{"compound": "amorphous SiO2 with 4.1 OH per nm²", "system": "reaction O-[C3H9Si]* + SiH2(NEt2)2 → O-SiH2(NEt2)* + [C3H9Si]NEt2 (SiH2(NEt2)2 = bis(diethylamino)silane) at a full inhibitor layer of (dimethylamino)trimethylsilane (bound by SiMe3(NMe2) + H* → SiC3H9* + C2H7N; 2.8 per nm²), less one molecule per cell,, 1.45 nm² cell, gas at 10 Pa", "method": "transition-state theory on r2SCAN+rVV10", "remark": "not checked against measurements; from a constrained structure, not a true saddle; one patch of a glass that a learned potential made; the slab has a lower form; with estimated vibrations", "log10 of the forward prefactor in s⁻¹ at 250 °C, with the adsorbed state as the initial state": 11.2, "log k (base 10, k in s⁻¹) for the surface reaction from the adsorbed state at 250 °C": -9.3}